DFT results

HSE06 on r²SCAN geometries gives an O atom (bonded to 1 In and 3 Zn; 3.15 Å from the defect) at an O vacancy (charge +2; the missing O was bonded to 1 In and 3 Zn; nearest metals Zn at 2.2 Å, Zn at 2.4 Å, Zn at 2.4 Å, In at 2.6 Å and Zn at 3.1 Å) in amorphous InZnO_x (In/Zn = 1/3) (remark: such values missed their lab check; a learned potential made the glass) a NQCC C_Q for ¹⁷O of 2.86 MHz.
r²SCAN gives an O atom (bonded to 2 In, 1 Ga and 1 Zn; to 1 In, 1 Ga and 1 Zn without the defect; 2.97 Å from the defect) at an O vacancy holding one H (charge -1; as H on metal; the missing O was bonded to 1 In, 1 Ga and 1 Zn; nearest metals Ga at 1.8 Å, Zn at 2.5 Å, In at 2.6 Å, Zn at 3.0 Å and In at 3.5 Å) in amorphous oxide with a metal composition of In:Ga:Zn = 4:2:3 (remark: such values missed their lab check; a learned potential made the glass; it may ionize in a larger cell; metals trap two of the electrons, and in HSE06 such forms are almost never as stable as charge +1) a NQCC C_Q for ¹⁷O of 2.59 MHz and an electric-field-gradient (EFG) asymmetry η of 0.85.
HSE06 on r²SCAN geometries predicts that an O atom (bonded to 1 Ga and 3 Zn; 3.99 Å from the defect) at an O vacancy (charge 0; the missing O was bonded to 1 Ga and 3 Zn; nearest metals Ga at 1.5 Å, Zn at 1.6 Å, Zn at 2.7 Å, Zn at 2.8 Å and Zn at 3.1 Å) in amorphous GaZnO_x (Ga/Zn = 1/5) (remark: such values missed their lab check; a learned potential made the glass) has a NQCC C_Q for ¹⁷O of 2.69 MHz.
r²SCAN with semicore states gives an O atom (bonded to 3 In and 1 Ga at 1.92 to 2.33 Å) in amorphous In-Ga oxide (In:Ga = 3:1) (defect-free, quenched sample 6) (remark: such values missed their lab check; a learned potential made the glass; the sign means little, as η is near 1) a NQCC C_Q for ¹⁷O of -1.37 MHz.
r²SCAN with semicore states gives an O atom (bonded to 2 Ga and 2 Zn at 1.88 to 2.03 Å) in amorphous GaZnO_x (Ga/Zn = 1/1) (defect-free, melt-quenched sample 3) (remark: such values missed their lab check; a learned potential made the glass) a NQCC C_Q for ¹⁷O of 1.48 MHz.
HSE06 on r²SCAN geometries predicts that an O atom (bonded to 1 In and 2 Zn; 3.86 Å from the defect) at an O vacancy with one H 2.3 Å away (charge +1; as H on metal; the missing O was bonded to 1 In, 1 Ga and 1 Zn; the metals nearest to the vacant site are In at 2.1 Å, Zn at 2.4 Å, Ga at 3.3 Å, In at 3.5 Å and Zn at 3.7 Å) in InGaZnO4 in a low-density amorphous state at 5.24 g/cm³ (remark: such values missed their lab check; a learned potential made the glass; includes a lasting rearrangement of the glass) has a NQCC C_Q for ¹⁷O of 2.74 MHz.
HSE06 on r²SCAN geometries predicts that an O atom (bonded to 3 Ga; 2.71 Å from the defect) at an O vacancy with one H 2.4 Å away (charge -1; as H on metal; the missing O was bonded to 2 Ga and 1 Zn; the metals nearest to the vacant site are Ga at 1.5 Å, Zn at 1.7 Å, Ga at 2.1 Å, Ga at 2.6 Å and Ga at 2.9 Å) in amorphous Ga-Zn oxide (Ga:Zn = 5:1) (remark: such values missed their lab check; a learned potential made the glass; metals trap two of the electrons) has a NQCC C_Q for ¹⁷O of 6.38 MHz.
LAK on r²SCAN geometries gives an O atom (bonded to 1 Ga and 3 Zn; 2.53 Å from the defect) at interstitial H (charge -1; as H on metal; nearest metals Zn at 1.7 Å, Ga at 1.7 Å, Zn at 2.7 Å, Zn at 3.0 Å and Zn at 3.1 Å) in amorphous GaZnO_x (Ga/Zn = 1/2) (remark: such values missed their lab check; a learned potential made the glass; usually not the lowest form at this charge) a NQCC C_Q for ¹⁷O of 1.90 MHz.
r²SCAN predicts that an O atom (bonded to 3 In and 1 Zn; 3.00 Å from the defect) at interstitial H (charge +1; as a hydroxyl; nearest metals Zn at 2.4 Å, In at 2.6 Å, In at 2.8 Å, In at 2.8 Å and In at 3.4 Å) in amorphous In-Zn oxide (In:Zn = 2:1) (remark: such values missed their lab check; a learned potential made the glass; includes a lasting rearrangement of the glass) has a NQCC C_Q for ¹⁷O of -2.77 MHz and an electric-field-gradient (EFG) asymmetry η of 0.72.
LAK on r²SCAN geometries gives an O atom (bonded to 2 In and 2 Zn; 3.71 Å from the defect) at interstitial H (charge -1; as a hydroxyl; nearest metals Zn at 2.4 Å, Zn at 2.5 Å, In at 2.9 Å, Zn at 3.0 Å and In at 3.1 Å) in amorphous InZnO_x (In/Zn = 1/2) (remark: such values missed their lab check; a learned potential made the glass; it may ionize in a larger cell; metals trap two of the electrons, and in HSE06 such forms are almost never as stable as charge +1; includes a lasting rearrangement of the glass; the sign means little, as η is near 1) a NQCC C_Q for ¹⁷O of 1.88 MHz.
r²SCAN gives an O atom (bonded to 4 In; 3.72 Å from the defect) at an O vacancy (charge +2; the missing O was bonded to 1 In, 1 Ga and 1 Zn; nearest metals Zn at 1.8 Å, Ga at 2.0 Å, In at 2.6 Å, In at 3.3 Å and In at 3.4 Å) in amorphous In-Ga-Zn oxide (In:Ga:Zn = 3:1:2) (remark: such values missed their lab check; a learned potential made the glass; the structure isn't a minimum in HSE06) a NQCC C_Q for ¹⁷O of 5.08 MHz and an electric-field-gradient (EFG) asymmetry η of 0.07.
r²SCAN predicts that an O atom (bonded to 1 Ga and 3 Zn; to 1 Ga and 2 Zn without the defect; 2.77 Å from the defect) at an O vacancy with one H 4.1 Å away (charge -1; as H on metal; the missing O was bonded to 2 Ga and 1 Zn; the metals nearest to the vacant site are Zn at 1.3 Å, Ga at 1.4 Å, Ga at 2.5 Å, Ga at 3.3 Å and Ga at 3.7 Å) in amorphous GaZnO_x (Ga/Zn = 2/1) (remark: such values missed their lab check; a learned potential made the glass; metals trap two of the electrons; includes a lasting rearrangement of the glass) has a NQCC C_Q for ¹⁷O of 4.01 MHz and an electric-field-gradient (EFG) asymmetry η of 0.62.